DFT results

[r²SCAN] ThTe (thorium monotelluride) (P-6m2, #187): mass per unit volume = 9.35 g/cm³, energy above the convex hull of competing phases = -53 meV/atom, cohesive energy = 5.34 eV per atom, total density of states (TDOS) at EF = 0.31 per eV per atom [lab value: ThTe (CsCl type, Pm-3m): density = 10.61 g/cm³ (X-ray density)]
[r2SCAN+rVV10] Ba6N2SnTe (P-6m2, #187): hot-electron cooling rate via polar phonon emission = 1.880 eV/ps, polar optical phonon (POP) emission time τem for hot electrons = 11.6 fs, hot-carrier effective mass for electrons = 0.834 m₀, hot-hole −dE/dt from polar LO-phonon emission = 1.579 eV/ps, hot-hole mean free time for polar phonon emission = 13.9 fs, hot-hole mass = 0.499 m₀
[r²SCAN] Mg3NiPd2Sn3 (I-4m2): volume per atom = 20 Å³ per atom
[PBEsol] NbTa2 (P-3m1, #164): logarithmically averaged phonon energy ħω_log = 13.5 meV, clean-limit London penetration depth = 38 nm, coherence length ξ of the defect-free superconductor = 46 nm, Fermi-surface variation of the superconducting energy gap Δ = 24 %, electron–phonon coupling constant times mean square phonon energy = 227 meV²